DFT results

We ran RPBE//rev-vdW-DF2 on the reaction Ru(tmm)(CO)3* → Ru(CO)3* + tmm* on Ru(10-15) precovered with 8.9 CO per nm² (1.69 nm² cell, tmm: trimethylenemethane) (remark: the saddle has no imaginary mode on a rigid slab; the clean surface's value is doubtful) and found that its ΔΔE_TS (covered − clean, each vs. gas phase) is 4.07 eV.